Relaxed structures from a DFT study of the reaction Ga(CH3)3(g) → Ga(CH3)2* + CH3* (dissociative adsorption; Ga(CH3)2 goes to the N rest atom and CH3 to the In adatom) at an adatom and the nearest rest atom (bare In and bare N) on clean InN(000-1)-2×2 with In adatoms

They can include metastable forms and reference structures, such as a clean host or a free molecule. Learned potentials proposed many of the starting structures, and made any amorphous part.

A slab (C3GaH27In51N51), relaxed in r2SCAN+rVV10 with the first 45 atoms held:
133
Lattice="12.2549 0 0 -6.1275 10.6131 0 0 0 27.5" pbc="T T F"
H 3.659 0.852 6
H 9.687 2.743 6
H -1.092 3.481 6
H -2.468 4.389 6
H 3.56 6.281 6
H 5.036 7.019 6
H 3.659 7.927 6
H -2.567 9.818 6
H -1.092 10.556 6
N 4.085 0 6.337
N -2.042 3.538 6.337
N 4.085 7.075 6.337
H 10.213 0 6.707
H 1.021 1.769 6.707
H 7.149 1.769 6.707
H 4.085 3.538 6.707
H 1.021 5.307 6.707
H 7.149 5.307 6.707
H -2.043 7.075 6.707
H -5.106 8.844 6.707
H 1.021 8.844 6.707
In 4.085 0 8.457
In 10.213 0 8.457
In 1.021 1.769 8.457
In 7.149 1.769 8.457
In -2.042 3.538 8.457
In 4.085 3.538 8.457
In 1.021 5.307 8.457
In 7.149 5.307 8.457
In -2.043 7.075 8.457
In 4.085 7.075 8.457
In -5.106 8.844 8.457
In 1.021 8.844 8.457
N 2.042 0 9.145
N 8.17 0 9.145
N -1.021 1.769 9.145
N 5.106 1.769 9.145
N 2.042 3.538 9.145
N 8.17 3.538 9.145
N -1.021 5.307 9.145
N 5.106 5.307 9.145
N -4.085 7.075 9.145
N 2.042 7.075 9.145
N -1.021 8.844 9.145
N 5.106 8.844 9.145
In 8.176 0.008 11.3
In 5.101 1.764 11.294
In 11.215 1.771 11.306
In 8.18 3.527 11.314
In 2.05 3.551 11.292
In -1.022 5.3 11.294
In 5.092 5.308 11.314
In -4.081 7.085 11.3
In 2.05 7.064 11.314
In -1.036 8.848 11.314
In 5.105 8.842 11.294
In -4.074 10.598 11.306
N 1.02 1.766 11.925
N 7.147 5.304 11.943
N 1.02 8.842 11.943
N 4.088 0.013 12.037
N 7.131 1.769 12.014
N -2.032 3.547 12.037
N 4.088 3.523 12.028
N 1.007 5.302 12.028
N -2.034 7.06 12.014
N 4.093 7.089 12.023
N 7.134 8.849 12.028
N 4.096 10.603 12.028
In 1.021 1.768 14.048
In 7.148 5.306 14.082
In 1.021 8.844 14.082
In 4.104 0.039 14.203
In 7.107 1.768 14.18
In 4.104 3.497 14.195
In -2.018 3.574 14.203
In 0.976 5.303 14.195
In -2.022 7.039 14.18
In 4.105 7.111 14.189
In 7.104 8.846 14.194
In 4.109 10.576 14.195
N 2.026 0.026 14.799
N -0.991 1.768 14.799
N 2.027 3.51 14.797
N 8.169 3.538 14.765
N 5.107 5.304 14.765
N 2.04 7.075 14.765
N 8.169 7.074 14.763
N -1.021 8.843 14.765
N 2.042 10.612 14.763
N 5.111 1.769 15.099
N -1.023 5.31 15.099
N 5.105 8.841 15.099
In 1.994 0.08 16.92
In -0.928 1.767 16.92
In 1.995 3.456 16.918
In 8.12 3.649 16.906
In 5.227 5.29 16.906
In 8.096 6.977 16.904
In 1.968 7.172 16.906
In -0.901 8.857 16.906
In 1.995 10.5 16.904
In 5.11 1.768 17.386
In -1.024 5.31 17.387
In 5.104 8.839 17.387
N 7.148 5.306 17.68
N 1.021 8.844 17.68
N 10.14 0.132 17.763
N 1.021 1.768 17.842
N 7.311 1.768 17.77
N 10.14 3.404 17.761
N 4.005 3.665 17.763
N 1.172 5.301 17.763
N 4.003 6.934 17.768
N -2.125 7.215 17.769
N -4.955 8.847 17.764
N -2.122 10.484 17.762
In 9.173 1.768 18.936
In 3.071 5.32 18.935
In -3.057 8.828 18.935
Ga 1.021 1.769 19.811
H 2.986 0.219 20.209
H 10.952 0.84 20.21
H -1.303 2.696 20.211
H 2.987 3.318 20.214
H 1.38 4.246 20.212
H -4.749 9.905 20.211
C 1.963 0.137 20.591
C -0.862 1.768 20.592
C 1.962 3.399 20.593
H 1.98 0.108 21.681
H -0.895 1.767 21.682
H 1.977 3.427 21.683
